First-principles data

| Formula | Symmetry | System | Theory | Remark | Result |
|---|---|---|---|---|---|
| orthorhombic Ta₂Ni₃S₈ | Pbam | Ni self-interstitial, in the growth limit that most favours this defect | r2SCAN with HSE06 band edges | further charges may be stable | formation energy with the Fermi level at midgap 0.45 eV |
| black zinc diphosphide | - | self-trapped hole (STH) | r2SCAN meta-GGA | no self-trapped carrier was found | trapping energy 0.00 eV |
| (110)-oriented orthorhombic YCuO₃ surface | Pnma | terminated by a half-occupied layer of O over a half-occupied layer of O and Y | r2SCAN meta-GGA | - | surface energy γ 1.50 J m-2 |
| (001)-oriented monoclinic ordered AgAlTe₀.₅S₁.₅ surface | C2 | terminated by Ag over Te, from the bulk band edges | r2SCAN meta-GGA | - | electron affinity 3.74 eV |
| (101̄1)-oriented hexagonal BaGa₄O₇ surface | P6₃/m | terminated by a half-occupied layer of O over Ba (out of BaO₂), 2 O (out of BaO₂), Ga, Ga, O, a half-occupied layer of O and Ga | r2SCAN meta-GGA | - | filled surface-state position with respect to the VB maximum 1.33 eV; unoccupied surface-state depth (Ec − Ess) 0.17 eV; half the trace of the surface stress tensor (tensile positive) 0.9 N/m |
| monoclinic MgZn₂Te₃ | Cc | Tm-for-Zn substitution, lattice site 4a (0.0 0.25 0.5), growth environment most favourable for its incorporation | r2SCAN+rVV10 with HSE06 band edges | - | formation energy with the Fermi level at midgap 1.44 eV |
| trirutile-type lithium hexafluorogermanate | - | F self-interstitial | r2SCAN with HSE06 band edges | - | N_unpaired (q = +1) 0.00; N_unpaired (q = 0) 1; N_unpaired (q = -1) 0.00 |
| Li2SrGeS4 | I-42m | Ge vacancy | r2SCAN with HSE06 band edges | further charges may be stable | zero-phonon line (ZPL) for electron capture at q = +2 1.68 eV; relaxation energy for electron capture in charge state +2 0.84 eV; mean energy of the phonons coupled to electron capture by a center of charge +2 32 meV; S (Huang–Rhys, lower bound) for e⁻ capture at q = +2 25.9; classical barrier for nonradiative electron capture in the +2 charge state 0.22 eV; peak emission energy Eem for electron capture at charge +2 (if radiative) 0.85 eV |
| orthorhombic YAgSnS₃ | Pnma | missing Y atom, in the growth limit that most favours this defect | r2SCAN with HSE06 band edges | further charges may be stable | formation energy at the VBM for charge state +1 1.83 eV; formation energy at the VBM for charge state -1 2.40 eV; formation energy at the VBM for charge state -3 3.23 eV |
| (101)-oriented tetragonal Ba₃Sc₂O₇ surface | I4/mmm | terminated by a half-occupied layer of Ba over O, Ba and O | r2SCAN meta-GGA | - | surface energy γ 0.82 J m-2 |
| (110)-oriented tetragonal ordered Mg₀.₂₅Cd₀.₅Zn₀.₂₅Te surface | I4̄ | terminated by Te over MgCd and, on the other side, terminated by CdZnTe₂ over Te | r2SCAN+rVV10 | - | average surface energy 0.41 J m-2; average isotropic surface stress (positive = tensile) 0.3 N/m |
| (001)-oriented monoclinic Ba₁₉In₉N₉ surface | C2/m | terminated by 2 Ba over BaIn and, on the other side, terminated by BaN₂ over In | r2SCAN+rVV10 | - | average surface energy 0.70 J m-2; average isotropic surface stress (positive = tensile) -0.2 N/m |